Simulation summary

hydrolytic cleavage in water of the germanium–hydrogen bond of germanium modeled as a Ge(GeH3)(OH)2–H cluster, 3 further explicit waters, in pure water, associative path | PBE0-D3(BJ)/SMD//B3LYP-D4 (remark: this method missed its lab check) | ΔG of the reactant complex vs. separated reactants (25 °C) 8.2 kJ/mol | ΔG(INT) vs. separated reactants (adduct, 25 °C) 96.2 kJ/mol | ΔG_TS2 (Ge-H breaking + H transfer, T = 25 °C, relative to the free reactants) 134.3 kJ/mol | Gibbs energy ΔG of the post-reactive complex relative to the reactants at infinite separation (25 °C) -0.4 kJ/mol
reaction of Ge(OH)3-NHGe(OH)3 (a model cluster for the oxidized germanium nitride surface) with H2O2 in water that breaks the Ge–N bond without O–O cleavage, 3 further explicit waters, etchant at 1 mol/L, associative path | ωB97M-V/C-PCM//B3LYP-D4 (remark: this method missed its lab check) | ΔG of the reactant complex vs. separated reactants (25 °C) 15.2 kJ/mol | ΔG(INT1, adduct) at 25 °C relative to separated reactants 56.9 kJ/mol | G(TS2) − G(separated reactants) for H transfer at 25 °C 62.9 kJ/mol | second-intermediate free energy referenced to the free reactants (adduct, 25 °C) 0.0 kJ/mol | Gibbs free energy change from the isolated reactants to transition state 3 (germanium–nitrogen bond scission) at 25 °C 22.8 kJ/mol | Gibbs energy ΔG of the post-reactive complex relative to the reactants at infinite separation (25 °C) 8.1 kJ/mol